Simulation summary

ordered In0.25Al0.75As [P-43m, No. 215], interstitial Fe, atomically ordered alloy
functional: r²SCAN with HSE06 band edges
remark: a lower state may be missing
ZPL for capture of a valence-band hole (initial charge state 0): 1.40 eV
lattice relaxation energy for hole capture by the 0 charge state: 0.26 eV
mean phonon energy ħω for hole capture at q = 0: 34 meV
classical nonradiative hole-trapping barrier (defect charge 0 before capture): 1.28 eV
free-to-bound emission linewidth at 300 K (hole capture in charge state 0): 0.29 eV

cubic La2O3, interstitial N
functional: r²SCAN with HSE06 band edges
remark: a lower state may be missing
ZPL for capture of a valence-band hole (initial charge state -1): 2.57 eV
lattice relaxation energy for hole capture by the -1 charge state: 1.24 eV
free-to-bound emission linewidth at 300 K (hole capture in charge state -1): 0.70 eV